First-principles data

a-InGaZnO (In:Ga:Zn = 2:3:1), Ga atom (bonded to 4 O; 3.59 Å from the defect) at an O vacancy holding one H (charge -1; as H on metal; the missing O was bonded to 3 In and 1 Ga; nearest metals Ga at 2.0 Å, In at 2.3 Å, In at 2.3 Å, In at 2.4 Å and Ga at 2.8 Å) | LAK on r2SCAN geometries (remark: such values missed their lab check; a learned potential made the glass; it may ionize in a larger cell; metals trap two of the electrons, and in HSE06 such forms are almost never as stable as charge +1; includes a lasting rearrangement of the glass) | quadrupole coupling C_Q of ⁷¹Ga -7.7 MHz
amorphous Ga-Zn oxide (Ga:Zn = 2:1), Ga atom (neighbours O at 1.83, 1.84, 1.88 and 1.92 Å; nearest metal Ga at 3.09 Å; 2.63 Å from the defect) at an O vacancy (charge +2; the missing O was bonded to 2 Ga and 1 Zn; nearest metals Ga at 2.3 Å, Ga at 2.5 Å, Ga at 2.6 Å, Zn at 3.1 Å and Ga at 3.4 Å) | HSE06 on r2SCAN geometries (remark: such values missed their lab check; a learned potential made the glass) | quadrupole coupling C_Q of ⁷¹Ga -19.5 MHz | field-gradient asymmetry η 0.27
a-InGaZnO (In:Ga:Zn = 3:2:1), Ga atom (bonded to 3 O and 1 H; to 4 O without the defect; 1.79 Å from the defect) at an O vacancy holding one H (charge +1; as H on metal; the missing O was bonded to 2 In and 2 Ga; nearest metals Ga at 1.8 Å, Ga at 2.1 Å, In at 2.5 Å, In at 2.6 Å and In at 3.6 Å) | HSE06 on r2SCAN geometries (remark: such values missed their lab check; a learned potential made the glass) | quadrupole coupling C_Q of ⁷¹Ga -38.3 MHz
amorphous In-Ga-O with In:Ga = 1:1, Ga atom (bonded to 4 O; 2.35 Å from the defect) at an O vacancy (charge 0; the missing O was bonded to 3 Ga; nearest metals Ga at 1.4 Å, Ga at 1.9 Å, Ga at 2.3 Å, In at 3.4 Å and Ga at 3.7 Å) | HSE06 on r2SCAN geometries (remark: such values missed their lab check; a learned potential made the glass) | quadrupole coupling C_Q of ⁷¹Ga 19.2 MHz
a-InGaZnO (In:Ga:Zn = 1:4:1), Ga atom (bonded to 4 O; 3.64 Å from the defect) at an O vacancy holding one H (charge -1; as H on metal; the missing O was bonded to 1 In and 2 Ga; nearest metals In at 1.7 Å, Ga at 1.9 Å, Ga at 1.9 Å, Ga at 3.2 Å and Ga at 3.6 Å) | HSE06 on r2SCAN geometries (remark: such values missed their lab check; a learned potential made the glass; metals trap two of the electrons, and in HSE06 such forms are almost never as stable as charge +1) | quadrupole coupling C_Q of ⁷¹Ga -18.9 MHz
a-InGaZnO (In:Ga:Zn = 10:1:1), Ga atom (bonded to 4 O and 1 H; to 4 O without the defect; 1.83 Å from the defect) at an O vacancy with one H 3.3 Å away (charge -1; as H on metal; the missing O was bonded to 2 Ga and 1 Zn; the metals nearest to the vacant site are Ga at 1.6 Å, In at 2.0 Å, Ga at 2.2 Å, Zn at 3.3 Å and In at 3.7 Å) | LAK on r2SCAN geometries (remark: such values missed their lab check; a learned potential made the glass; it may ionize in a larger cell; metals trap two of the electrons, and in HSE06 such forms are almost never as stable as charge +1; includes a lasting rearrangement of the glass) | quadrupole coupling C_Q of ⁷¹Ga -6.2 MHz
a-InGaZnO (In:Ga:Zn = 1:2:1), Ga atom (bonded to 5 O; 2.56 Å from the defect) at an O vacancy (charge 0; the missing O was bonded to 1 In and 3 Ga; nearest metals Ga at 1.4 Å, In at 2.0 Å, Ga at 2.3 Å, Ga at 2.6 Å and Ga at 3.5 Å) | r2SCAN meta-GGA (remark: such values missed their lab check; a learned potential made the glass) | quadrupole coupling C_Q of ⁷¹Ga 14.4 MHz | field-gradient asymmetry η 0.73
a-InGaZnO (In:Ga:Zn = 2:1:1), Ga atom (bonded to 4 O at 1.81 to 1.89 Å), non-defective cell, melt-quench realization 8 | HSE06 on r2SCAN geometries (remark: such values missed their lab check; a learned potential made the glass) | quadrupole coupling C_Q of ⁷¹Ga -26.8 MHz
amorphous Ga-Zn oxide (Ga:Zn = 1:1), Ga atom (bonded to 4 O at 1.84 to 1.91 Å) (the higher in coupling of 2 such), defect-free, quenched sample 8 | r2SCAN meta-GGA (remark: such values missed their lab check; a learned potential made the glass) | quadrupole coupling C_Q of ⁷¹Ga 10.3 MHz | field-gradient asymmetry η 0.43
amorphous Ga-Zn-O with Ga:Zn = 1:2, Ga atom (bonded to 4 O; 3.75 Å from the defect) at an O vacancy holding one H (charge +1; as H on metal; the missing O was bonded to 4 Zn; nearest metals Zn at 1.7 Å, Zn at 1.9 Å, Zn at 2.1 Å, Zn at 2.4 Å and Zn at 3.4 Å) | r2SCAN meta-GGA (remark: such values missed their lab check; a learned potential made the glass) | quadrupole coupling C_Q of ⁷¹Ga 21.6 MHz | field-gradient asymmetry η 0.38
amorphous In-Ga-O with In:Ga = 3:1, Ga atom (with a share of the trapped electrons; neighbours O at 1.86, 1.88 and 1.89 Å; nearest metal In at 2.74 Å; 1.31 Å from the defect) at an O vacancy with one H 3.6 Å away (charge -1; as H on metal; the missing O was bonded to 3 In and 1 Ga; the metals nearest to the vacant site are Ga at 1.3 Å, In at 1.7 Å, In at 2.6 Å, In at 2.6 Å and In at 3.7 Å) | LAK on r2SCAN geometries (remark: such values missed their lab check; a learned potential made the glass; metals trap two of the electrons, and in HSE06 such forms are almost never as stable as charge +1) | quadrupole coupling C_Q of ⁷¹Ga 36.2 MHz | field-gradient asymmetry η 0.27
a-Ga₂O₃, Ga atom (bonded to 5 O; 2.92 Å from the defect) at interstitial H (charge -1; as a hydroxyl; nearest metals Ga at 2.5 Å, Ga at 2.6 Å, Ga at 2.9 Å, Ga at 3.2 Å and Ga at 3.2 Å) | LAK on r2SCAN geometries (remark: such values missed their lab check; a learned potential made the glass; it may ionize in a larger cell; metals trap two of the electrons) | quadrupole coupling C_Q of ⁷¹Ga 26.4 MHz
a-InGaZnO (In:Ga:Zn = 1:1:2), Ga atom (bonded to 4 O; 3.84 Å from the defect) at an O vacancy (charge +2; the missing O was bonded to 4 Zn; nearest metals Zn at 2.2 Å, Zn at 2.5 Å, Zn at 2.6 Å, Ga at 3.3 Å and Ga at 3.6 Å) | LAK on r2SCAN geometries (remark: such values missed their lab check; a learned potential made the glass) | quadrupole coupling C_Q of ⁷¹Ga -12.5 MHz
amorphous InGaZnO4, Ga atom (bonded to 4 O; 3.42 Å from the defect) at an O vacancy with one H 2.7 Å away (charge -1; as H on metal; the missing O was bonded to 1 In and 3 Zn; the metals nearest to the vacant site are In at 1.4 Å, Zn at 2.2 Å, Zn at 2.4 Å, Zn at 3.0 Å and In at 3.2 Å) | HSE06 on r2SCAN geometries (remark: such values missed their lab check; a learned potential made the glass; metals trap two of the electrons, and in HSE06 such forms are almost never as stable as charge +1; includes a lasting rearrangement of the glass) | quadrupole coupling C_Q of ⁷¹Ga 9.7 MHz
a-InGaZnO (In:Ga:Zn = 5:1:3), Ga atom (bonded to 4 O; 3.93 Å from the defect) at interstitial H (charge -1; as H on metal; nearest metals Zn at 1.7 Å, In at 1.9 Å, Zn at 2.5 Å, Ga at 2.9 Å and In at 3.2 Å) | LAK on r2SCAN geometries (remark: such values missed their lab check; a learned potential made the glass; usually not the lowest form at this charge) | quadrupole coupling C_Q of ⁷¹Ga 20.7 MHz
a-InGaZnO (In:Ga:Zn = 3:1:2), Ga atom (bonded to 4 O; 3.42 Å from the defect) at interstitial H (charge +1; as a hydroxyl; nearest metals Zn at 2.4 Å, Zn at 2.5 Å, Zn at 2.7 Å, Zn at 2.8 Å and Ga at 3.1 Å) | r2SCAN meta-GGA (remark: such values missed their lab check; a learned potential made the glass) | quadrupole coupling C_Q of ⁷¹Ga 8.3 MHz | field-gradient asymmetry η 0.53
amorphous In-Ga-O with In:Ga = 1:2, Ga atom (bonded to 4 O; 2.77 Å from the defect) at an O vacancy with one H 2.3 Å away (charge -1; as H on metal; the missing O was bonded to 1 In and 3 Ga; the metals nearest to the vacant site are Ga at 1.6 Å, Ga at 1.7 Å, Ga at 2.3 Å, In at 2.7 Å and Ga at 3.3 Å) | LAK on r2SCAN geometries (remark: such values missed their lab check; a learned potential made the glass; metals trap two of the electrons, and in HSE06 such forms are almost never as stable as charge +1) | quadrupole coupling C_Q of ⁷¹Ga -16.5 MHz
amorphous In-Ga-O with In:Ga = 2:1, Ga atom (bonded to 5 O; to 6 O without the defect; 1.90 Å from the defect) at an O vacancy (charge 0; the missing O was bonded to 2 In and 1 Ga; nearest metals In at 1.7 Å, Ga at 1.9 Å, In at 2.4 Å, In at 3.4 Å and In at 3.4 Å) | r2SCAN meta-GGA (remark: such values missed their lab check; a learned potential made the glass; it may ionize in a larger cell) | quadrupole coupling C_Q of ⁷¹Ga -8.2 MHz | field-gradient asymmetry η 0.79
amorphous Ga-Zn-O with Ga:Zn = 5:1, Ga atom (bonded to 5 O; 3.88 Å from the defect) at an O vacancy (charge +2; the missing O was bonded to 3 Ga; nearest metals Ga at 1.8 Å, Ga at 2.0 Å, Ga at 2.4 Å, Ga at 3.2 Å and Ga at 3.2 Å) | HSE06 on r2SCAN geometries (remark: such values missed their lab check; a learned potential made the glass) | quadrupole coupling C_Q of ⁷¹Ga -11.1 MHz
amorphous In-Ga-O with In:Ga = 1:5, Ga atom (bonded to 5 O; 3.96 Å from the defect) at an O vacancy with one H 2.9 Å away (charge -1; as H on metal; the missing O was bonded to 4 Ga; the metals nearest to the vacant site are Ga at 1.4 Å, Ga at 1.5 Å, Ga at 2.4 Å, Ga at 3.5 Å and Ga at 3.8 Å) | r2SCAN meta-GGA (remark: such values missed their lab check; a learned potential made the glass; metals trap two of the electrons, and in HSE06 such forms are almost never as stable as charge +1) | quadrupole coupling C_Q of ⁷¹Ga -29.2 MHz | field-gradient asymmetry η 0.18
amorphous Ga-Zn-O with Ga:Zn = 1:5, Ga atom (bonded to 4 O; 3.93 Å from the defect) at an O vacancy holding one H (charge -1; as H on metal; the missing O was bonded to 4 Zn; nearest metals Zn at 1.6 Å, Zn at 1.7 Å, Zn at 1.7 Å, Zn at 2.2 Å and Zn at 3.5 Å) | HSE06 on r2SCAN geometries (remark: such values missed their lab check; a learned potential made the glass; metals trap two of the electrons, and in HSE06 such forms are almost never as stable as charge +1) | quadrupole coupling C_Q of ⁷¹Ga 25.5 MHz
a-InGaZnO (In:Ga:Zn = 1:3:6), Ga atom (bonded to 4 O at 1.79 to 1.89 Å), non-defective cell, melt-quench realization 5 | r2SCAN meta-GGA (remark: such values missed their lab check; a learned potential made the glass; the sign means little, as η is near 1) | quadrupole coupling C_Q of ⁷¹Ga -20.4 MHz | field-gradient asymmetry η 0.94
a-InGaZnO (In:Ga:Zn = 3:1:1), Ga atom (bonded to 4 O at 1.82 to 1.98 Å), non-defective cell, melt-quench realization 5 | HSE06 on r2SCAN geometries (remark: such values missed their lab check; a learned potential made the glass) | quadrupole coupling C_Q of ⁷¹Ga 27.2 MHz
a-InGaZnO (In:Ga:Zn = 1:1:4), Ga atom (bonded to 4 O; 3.27 Å from the defect) at interstitial H (charge +1; as a hydroxyl; nearest metals Zn at 2.4 Å, Ga at 2.4 Å, Zn at 2.6 Å, In at 2.7 Å and Ga at 3.3 Å) | HSE06 on r2SCAN geometries (remark: such values missed their lab check; a learned potential made the glass; includes a lasting rearrangement of the glass) | quadrupole coupling C_Q of ⁷¹Ga 7.1 MHz